{"formula": "V2FeCo9", "sg": "P4/mmm, tetragonal", "xc": "r2SCAN", "plasma frequency ωp [eV]": 3.68, "rms Fermi velocity ⟨v_F²⟩^(1/2) [×10⁵ m/s]": 2.59, "λ × ρ0 [×10⁻¹⁶ Ω m²]": 11.1, "minimum plasma frequency [eV]": 3.13, "largest principal value of ωp [eV]": 3.92, "ρλ product along the best axis [×10⁻¹⁶ Ω m²]": 9.54}
{"formula": "Hf3Ti3Al2", "sg": "Pmmm", "xc": "r2SCAN", "plasma frequency ωp [eV]": 2.63, "rms Fermi velocity ⟨v_F²⟩^(1/2) [×10⁵ m/s]": 2.34, "λ × ρ0 [×10⁻¹⁶ Ω m²]": 18.2, "minimum plasma frequency [eV]": 2.43, "largest principal value of ωp [eV]": 2.73, "ρλ product along the best axis [×10⁻¹⁶ Ω m²]": 16.8}
{"formula": "Y8GeSi3Te4", "sg": "R-3m, rhombohedral", "xc": "r2SCAN+rVV10", "plasma frequency ωp [eV]": 1.73, "rms Fermi velocity ⟨v_F²⟩^(1/2) [×10⁵ m/s]": 5.20, "λ × ρ0 [×10⁻¹⁶ Ω m²]": 90.4, "minimum plasma frequency [eV]": 1.58, "largest principal value of ωp [eV]": 1.80, "ρλ product along the best axis [×10⁻¹⁶ Ω m²]": 84.7}
{"formula": "Sc3Au2In", "sg": "P4/mmm, tetragonal", "xc": "r2SCAN", "plasma frequency ωp [eV]": 4.29, "rms Fermi velocity ⟨v_F²⟩^(1/2) [×10⁵ m/s]": 4.51, "λ × ρ0 [×10⁻¹⁶ Ω m²]": 13.3, "minimum plasma frequency [eV]": 4.04, "largest principal value of ωp [eV]": 4.41, "ρλ product along the best axis [×10⁻¹⁶ Ω m²]": 13.1}
{"formula": "Gd3N2S", "sg": "P-3m1, trigonal", "xc": "r2SCAN", "plasma frequency ωp [eV]": 3.75, "rms Fermi velocity ⟨v_F²⟩^(1/2) [×10⁵ m/s]": 7.03, "λ × ρ0 [×10⁻¹⁶ Ω m²]": 24.9, "minimum plasma frequency [eV]": 1.76, "largest principal value of ωp [eV]": 4.42, "ρλ product along the best axis [×10⁻¹⁶ Ω m²]": 18.1}
{"formula": "ErPdZn", "sg": "P-62m, hexagonal", "xc": "r2SCAN", "plasma frequency ωp [eV]": 3.88, "rms Fermi velocity ⟨v_F²⟩^(1/2) [×10⁵ m/s]": 3.98, "λ × ρ0 [×10⁻¹⁶ Ω m²]": 14.7, "minimum plasma frequency [eV]": 3.28, "largest principal value of ωp [eV]": 4.87, "ρλ product along the best axis [×10⁻¹⁶ Ω m²]": 9.29}
{"formula": "La2Mg2Zn15", "sg": "R-3m, rhombohedral", "xc": "r2SCAN", "plasma frequency ωp [eV]": 3.86, "rms Fermi velocity ⟨v_F²⟩^(1/2) [×10⁵ m/s]": 6.37, "λ × ρ0 [×10⁻¹⁶ Ω m²]": 22.2, "minimum plasma frequency [eV]": 3.76, "largest principal value of ωp [eV]": 4.05, "ρλ product along the best axis [×10⁻¹⁶ Ω m²]": 21.4}
{"formula": "Ni2CoSe6", "sg": "C2/m, monoclinic", "xc": "r2SCAN+rVV10", "plasma frequency ωp [eV]": 2.67, "rms Fermi velocity ⟨v_F²⟩^(1/2) [×10⁵ m/s]": 4.13, "λ × ρ0 [×10⁻¹⁶ Ω m²]": 32.4, "minimum plasma frequency [eV]": 1.79, "largest principal value of ωp [eV]": 3.12, "ρλ product along the best axis [×10⁻¹⁶ Ω m²]": 26.4}
{"formula": "BaCaF", "sg": "P4/nmm, tetragonal", "xc": "r2SCAN+rVV10", "plasma frequency ωp [eV]": 1.19, "rms Fermi velocity ⟨v_F²⟩^(1/2) [×10⁵ m/s]": 2.61, "λ × ρ0 [×10⁻¹⁶ Ω m²]": 96.3, "minimum plasma frequency [eV]": 0.04, "largest principal value of ωp [eV]": 1.46, "ρλ product along the best axis [×10⁻¹⁶ Ω m²]": 64.2}
{"formula": "CaPdSi", "sg": "P2_1/c, monoclinic", "xc": "r2SCAN", "plasma frequency ωp [eV]": 2.86, "rms Fermi velocity ⟨v_F²⟩^(1/2) [×10⁵ m/s]": 4.08, "λ × ρ0 [×10⁻¹⁶ Ω m²]": 26.7, "minimum plasma frequency [eV]": 2.53, "largest principal value of ωp [eV]": 3.14, "ρλ product along the best axis [×10⁻¹⁶ Ω m²]": 23.0}
{"formula": "ScHf2Co2", "sg": "P4/mbm, tetragonal", "xc": "r2SCAN", "plasma frequency ωp [eV]": 2.55, "rms Fermi velocity ⟨v_F²⟩^(1/2) [×10⁵ m/s]": 2.14, "λ × ρ0 [×10⁻¹⁶ Ω m²]": 17.7, "minimum plasma frequency [eV]": 2.20, "largest principal value of ωp [eV]": 3.13, "ρλ product along the best axis [×10⁻¹⁶ Ω m²]": 11.7}
{"formula": "Mg6In12Ga", "sg": "R-3, rhombohedral", "xc": "r2SCAN", "plasma frequency ωp [eV]": 5.92, "rms Fermi velocity ⟨v_F²⟩^(1/2) [×10⁵ m/s]": 8.90, "λ × ρ0 [×10⁻¹⁶ Ω m²]": 13.3, "minimum plasma frequency [eV]": 5.91, "largest principal value of ωp [eV]": 5.94, "ρλ product along the best axis [×10⁻¹⁶ Ω m²]": 13.2}
{"formula": "Y2ScZn", "sg": "P4mm", "xc": "r2SCAN", "plasma frequency ωp [eV]": 2.17, "rms Fermi velocity ⟨v_F²⟩^(1/2) [×10⁵ m/s]": 2.32, "λ × ρ0 [×10⁻¹⁶ Ω m²]": 25.7, "minimum plasma frequency [eV]": 1.31, "largest principal value of ωp [eV]": 2.49, "ρλ product along the best axis [×10⁻¹⁶ Ω m²]": 19.7}
{"formula": "Ru3Rh6Pt2", "sg": "P-1, triclinic", "xc": "r2SCAN", "plasma frequency ωp [eV]": 5.68, "rms Fermi velocity ⟨v_F²⟩^(1/2) [×10⁵ m/s]": 4.04, "λ × ρ0 [×10⁻¹⁶ Ω m²]": 6.73, "minimum plasma frequency [eV]": 5.29, "largest principal value of ωp [eV]": 6.13, "ρλ product along the best axis [×10⁻¹⁶ Ω m²]": 5.89}
{"formula": "Ba2LaTe3", "sg": "P-3m1, trigonal", "xc": "r2SCAN+rVV10", "plasma frequency ωp [eV]": 2.50, "rms Fermi velocity ⟨v_F²⟩^(1/2) [×10⁵ m/s]": 5.18, "λ × ρ0 [×10⁻¹⁶ Ω m²]": 41.4, "minimum plasma frequency [eV]": 1.38, "largest principal value of ωp [eV]": 2.90, "ρλ product along the best axis [×10⁻¹⁶ Ω m²]": 30.9}
{"formula": "Ag2AuGe", "sg": "C2/c, monoclinic", "xc": "r2SCAN", "plasma frequency ωp [eV]": 6.78, "rms Fermi velocity ⟨v_F²⟩^(1/2) [×10⁵ m/s]": 10.3, "λ × ρ0 [×10⁻¹⁶ Ω m²]": 11.8, "minimum plasma frequency [eV]": 5.60, "largest principal value of ωp [eV]": 8.15, "ρλ product along the best axis [×10⁻¹⁶ Ω m²]": 8.87}
{"formula": "Co2IrNb4Se12", "sg": "C2/m, monoclinic", "xc": "r2SCAN+rVV10", "plasma frequency ωp [eV]": 1.58, "rms Fermi velocity ⟨v_F²⟩^(1/2) [×10⁵ m/s]": 3.18, "λ × ρ0 [×10⁻¹⁶ Ω m²]": 67.9, "minimum plasma frequency [eV]": 0.40, "largest principal value of ωp [eV]": 2.66, "ρλ product along the best axis [×10⁻¹⁶ Ω m²]": 24.5}
{"formula": "ZrRhGa", "sg": "Pnma", "xc": "r2SCAN", "plasma frequency ωp [eV]": 2.82, "rms Fermi velocity ⟨v_F²⟩^(1/2) [×10⁵ m/s]": 3.43, "λ × ρ0 [×10⁻¹⁶ Ω m²]": 23.1, "minimum plasma frequency [eV]": 2.71, "largest principal value of ωp [eV]": 2.99, "ρλ product along the best axis [×10⁻¹⁶ Ω m²]": 20.0}
{"formula": "Ti5VGa6", "sg": "Immm, orthorhombic", "xc": "r2SCAN", "plasma frequency ωp [eV]": 3.22, "rms Fermi velocity ⟨v_F²⟩^(1/2) [×10⁵ m/s]": 3.56, "λ × ρ0 [×10⁻¹⁶ Ω m²]": 18.2, "minimum plasma frequency [eV]": 2.64, "largest principal value of ωp [eV]": 3.66, "ρλ product along the best axis [×10⁻¹⁶ Ω m²]": 14.3}
{"formula": "NiPtSb", "sg": "P2_1/m, monoclinic", "xc": "r2SCAN", "plasma frequency ωp [eV]": 5.39, "rms Fermi velocity ⟨v_F²⟩^(1/2) [×10⁵ m/s]": 7.29, "λ × ρ0 [×10⁻¹⁶ Ω m²]": 13.0, "minimum plasma frequency [eV]": 4.61, "largest principal value of ωp [eV]": 6.24, "ρλ product along the best axis [×10⁻¹⁶ Ω m²]": 9.86}
{"formula": "Ca3Si4", "sg": "Immm, orthorhombic", "xc": "r2SCAN", "plasma frequency ωp [eV]": 3.50, "rms Fermi velocity ⟨v_F²⟩^(1/2) [×10⁵ m/s]": 4.75, "λ × ρ0 [×10⁻¹⁶ Ω m²]": 20.0, "minimum plasma frequency [eV]": 2.70, "largest principal value of ωp [eV]": 4.63, "ρλ product along the best axis [×10⁻¹⁶ Ω m²]": 12.5}
{"formula": "Ba2Cu6GaAl", "sg": "R-3m, rhombohedral", "xc": "r2SCAN", "plasma frequency ωp [eV]": 3.33, "rms Fermi velocity ⟨v_F²⟩^(1/2) [×10⁵ m/s]": 4.27, "λ × ρ0 [×10⁻¹⁶ Ω m²]": 20.2, "minimum plasma frequency [eV]": 3.23, "largest principal value of ωp [eV]": 3.37, "ρλ product along the best axis [×10⁻¹⁶ Ω m²]": 20.2}
{"formula": "YScPd4Al2", "sg": "P-6m2, hexagonal", "xc": "r2SCAN", "plasma frequency ωp [eV]": 4.73, "rms Fermi velocity ⟨v_F²⟩^(1/2) [×10⁵ m/s]": 5.30, "λ × ρ0 [×10⁻¹⁶ Ω m²]": 12.7, "minimum plasma frequency [eV]": 3.72, "largest principal value of ωp [eV]": 5.17, "ρλ product along the best axis [×10⁻¹⁶ Ω m²]": 10.8}
{"formula": "Pd2AgBi", "sg": "Fm-3m, cubic", "xc": "r2SCAN", "plasma frequency ωp [eV]": 5.92, "rms Fermi velocity ⟨v_F²⟩^(1/2) [×10⁵ m/s]": 8.43, "λ × ρ0 [×10⁻¹⁶ Ω m²]": 11.9}